{"compound": "magnesium fluoride", "space_group": "No. 141", "method": "DFT-r2SCAN", "electron Frohlich coupling": 3.27, "electron polaron binding [meV]": 237, "electron polaron mass [m_e]": 1.1, "hole Frohlich coupling": 12.2, "mean longitudinal polar phonon [meV]": 69}
{"compound": "GdCu2O4", "space_group": "C2/c", "system": "at 300 K", "method": "DFT-r2SCAN", "frequency below which heat is carried in 100 nm grains (50%) [cm-1]": 80, "frequency below which heat is carried in 100 nm grains (90%) [cm-1]": 234}
{"compound": "ordered Cd0.25Zn0.75O", "space_group": "No. 31", "method": "DFT-r2SCAN", "elastic constant (C44) [GPa]": 31.0, "elastic constant (C55) [GPa]": 31.6, "elastic constant (C66) [GPa]": 30.9}
{"compound": "In2GaAs3", "space_group": "No. 119", "method": "HSE06 with spin–orbit coupling", "undoped Seebeck coefficient with scattering by density of states (300 K) [μV/K]": -817, "undoped Seebeck coefficient with scattering by density of states (600 K) [μV/K]": -391, "undoped Seebeck coefficient with scattering by density of states (900 K) [μV/K]": -248}